crystal & case & theory & remark & result \\
\hline
outward migration of hydrogen at Ir(111) & the most weakly bound atom of an adsorbed layer of 10.3 H atoms/nm² (6 per cell), with the others left on the surface, from its most stable site up to 2.15 Å deep to that on the surface, no tunneling & rev-vdW-DF2 + harmonic transition-state theory & not checked against measurements; metastable, as a structure with another adatom moved lies lower; a lower route may have been missed; the saddle leads to a state with another adatom moved & log10 of the rate coefficient in 1/s at 200 °C 12.8; log10 of the rate coefficient in 1/s at 300 °C 12.9; log10 of the rate coefficient in 1/s at 400 °C 12.9 \\
monoclinic ZrO2 & tantalum-for-zirconium substitution, charge state +1 & r2SCAN & such values missed their lab check & O 1s E_B(defective) − E_B(pristine) in the initial-state picture for an atom 1.9 Å from the defect centre 0.69 eV; O 1s E_B(defective) − E_B(pristine) in the initial-state picture for an atom 2.0 Å from the defect centre 0.50 eV; initial-state E_B(defective) − E_B(pristine) for O 1s, averaged over 3 atoms 2.1 Å from the defect center 0.45 eV; initial-state O 1s core-level binding-energy shift relative to the perfect crystal (single atom 2.2 Å from the defect center, lower value of the 2 inequivalent sites at that distance) 0.26 eV; initial-state O 1s core-level shift (CLS, binding-energy scale) from pristine bulk for one atom in the shell 2.2 Å from the defect center, higher in value of the shell's 2 site classes 0.36 eV; O 1s E_B(defective) − E_B(pristine) in the initial-state picture for an atom 3.6 Å from the defect centre 0.17 eV \\
gas-phase dissociation Nb(OMe)⁺ → Nb + OCH3⁺ (rearranged) & - & ωB97M-V//ωB97X-D3(BJ) & not checked against measurements & 0 K dissociation energy 5.24 eV \\
Au(111) with 0.9 Br per nm² on its terrace & etch step *AuBr + *Br → AuBr2(g) (the Au is an adatom, and takes Br from the terrace), 1.16 nm² cell & r2SCAN+rVV10 & - & interatomic Au-Br distance in the activated complex (bond made by the reaction) 3.06 Å; Au-Br distance at the transition state, a bond that the reaction breaks, shorter of two 2.98 Å; Au–Br distance at the saddle point, longer of two bonds broken by the reaction 5.23 Å; minimum possible magnitude of the TS imaginary frequency 37 1/cm \\
bare Ru(0001) surface & reaction [C6H5N]H* + Hf(NEtMe)4 → [C6H5N]Hf(NEtMe)3* + HNEtMe (Hf(NEtMe)4 = tetrakis(ethylmethylamido)hafnium) at a full inhibitor layer of aniline (bound by aniline → C6H6N* + ½ H2; 1.9 per nm²), 1.57 nm² slab cell, gas phase at 10 Pa & transition-state theory on optB88-vdW//r2SCAN+rVV10 & not checked against measurements; with estimated vibrations & log10 of the net rate per site in s⁻¹ at 150 °C, ignoring competing reactions 2.5; log10 of the net rate per site in s⁻¹ at 250 °C, ignoring competing reactions 0.7; log10 of the net rate per site in s⁻¹ at 350 °C, ignoring competing reactions -0.5 \\
amorphous SiO2 bearing 4.1 OH groups per square nanometer & Hf atom (in C8H20HfO4; bonded to 4 O, and to O of the surface) of reacted Hf(OEt)4 (split into C6H15HfO3 (on O) and C2H5O (on Si)), θ = 0.34 nm⁻² & PBEsol ΔSCF on r2SCAN+rVV10 geometries & its lab check passed, but had no case like this; one small patch, and a learned potential made the glass; the surface is metastable, as it has a lower form; its calibration, in a metal, may not carry over; other products may be lower; less sure for a transition metal in a compound & Hf 4f7/2 binding energy (referenced to the vacuum level of the adsorbate-free surface, calibrated to one measured line) 20.90 eV \\
amorphous In-Ga oxide (In:Ga = 1:1) & O atom (bonded to 1 In and 2 Ga at 1.82 to 2.15 Å), defect-free, quenched sample 4 & HSE06 on r2SCAN geometries & such values missed their lab check; a learned potential made the glass & oxygen-17 quadrupolar coupling C_Q 5.60 MHz \\
V_O near the a-HfO2/a-InGa3Zn2O8 interface & 2.0 Å into the amorphous HfO2 from interface 1, total charge +1, reaction: H in the O vacancy → the vacancy + H on a nearby anion & r2SCAN & one path at one site in one model; may include a change elsewhere in the stack; the products have a lower arrangement; only H's modes are counted; not checked against measurements & ZPE correction to the forward barrier (H) -0.066 eV; change in forward barrier height due to zero-point energy, deuterated -0.047 eV; zero-point correction to the reverse barrier with hydrogen -0.150 eV; zero-point energy correction to the reverse barrier for deuterium -0.106 eV; zero-point energy of the products minus that of the reactants, with hydrogen 0.084 eV; ΔE_ZPE (reaction, D) 0.059 eV \\